Formula; Symmetry; Case; Theory; Remark; Result
antiperovskite Y3AlC; -; -; r2SCAN+rVV10; -; "density 4.38 g/cm^3; ΔE vs. competing phases -92 meV per atom; cohesive energy (E_coh) 5.44 eV atom⁻¹; DOS(EF) 0.09 per eV per atom"
trigonal Mg1 Se1 Te1 Zn1; P3m1; -; DFT-r2SCAN; -; electronic part of the relative permittivity at the r²SCAN level 5.80
orthorhombic Cu1 In3 Sb2 Te2; Cmm2; -; r2SCAN+rVV10; -; formation energy from the elements -0.24 eV atom⁻¹
tetragonal Al2 Ge1 Te1; I-42d; -; r2SCAN+rVV10; -; "density 3.98 g/cm^3; ΔE vs. competing phases 0 meV per atom; cohesive energy (E_coh) 3.76 eV atom⁻¹"
Ca4NCl5; C2/m; -; DFT-HSE06; -; calculated band-gap energy 3.85 eV
hexagonal Al1 La3 S7 Zn1; P63; -; DFT-HSE06; -; "calculated direct band gap 3.50 eV; calculated band-gap energy (incl. SOC) 3.27 eV; density 4.37 g/cm^3; ΔE vs. competing phases 19 meV per atom"
perovskite-type CeRh3B(221) slab; -; -; r2SCAN+rVV10; -; γ_surf 2.31 J/m2
tetragonal Hf3 Te2; I4/mmm; -; vdW-DF3-opt2; -; net spin moment 0.00 Bohr magnetons per atom
Ti3GeO8; C222; (101) surface; DFT-r2SCAN; -; VBM depth below vacuum 7.43 eV
monoclinic Ca5 N6 Si2; C2/m; -; DFT-HSE06; -; net spin moment 0.00 Bohr magnetons per atom
BaVN2; Cmce; -; DFT-r2SCAN; -; B0 94 GPa
cubic Ga1 Y1; Pm-3m; -; DFT-r2SCAN; -; mean energy for a set of vacant lattice sites 0.89 eV
triclinic Bi2 Li4 O5; P-1; -; DFT-r2SCAN; -; electronic part of the relative permittivity at the r²SCAN level 4.24
monoclinic Br3 Gd1 I3 Na3; Cm; -; r2SCAN+rVV10; the magnetic order is undecided; "max. atomic moment 6.98 Bohr magnetons; magnetization 0.24 T; energy of the lowest non-ferromagnetic order relative to the ferromagnetic state 0.0 meV per magnetic atom"
Cu3InTe4; I-42m; -; r2SCAN+rVV10; -; average volume per atom 27.0 Å³ per atom
orthorhombic Sb1 Sc2 Sn1; Cmcm; He_i center; DFT-r2SCAN; -; "single-atom helium binding energy in the host -1.87 eV; effective volume of one added helium atom 8.8 Å^3; net spin moment change of the simulation cell after inserting one helium atom 0.00 Bohr magnetons"
trigonal Cs1 Fe1 Mo2 O8; P-3m1; -; r2SCAN+U; -; formation energy from the elements -1.99 eV atom⁻¹
tetragonal O4 Sn1 Zn2(103) slab; P4322; -; DFT-r2SCAN; may be polar; γ_surf 1.41 J/m2
CaIrIn; Pnma; -; DFT-r2SCAN; -; average volume per atom 21.8 Å³ per atom
triclinic Ag1 Al16 Cu15 S8 Se24; P1; -; B3LYP; -; net spin moment 0.00 Bohr magnetons per atom
trigonal Al2 La1 Si2(10-13) slab; P-3m1; -; DFT-r2SCAN; -; γ_surf 0.90 J/m2
cubic O1 Ti3 Zn1; Pm-3m; -; DFT-r2SCAN; -; formation energy from the elements -1.24 eV atom⁻¹
wurtz-stannite Li2CdGeO4; -; -; the Bethe-Salpeter equation (on r2SCAN's bands); -; "Bethe-Salpeter binding energy Eb of the first singlet exciton 0.466 eV; energy of the first bright exciton relative to the lowest singlet exciton 0.000 meV; energy difference ΔE between the first non-dark singlet state and the lowest singlet state 0.000 meV; total oscillator strength of the first bright excitonic transition 0.83 per nm³; oscillator strength of the first bright exciton along its strongest polarization direction 2.5 per nm³"
triclinic Cd8 Hg3 Os1 Se12; P1; no spin; r2SCAN+rVV10; -; formation energy from the elements -0.41 eV atom⁻¹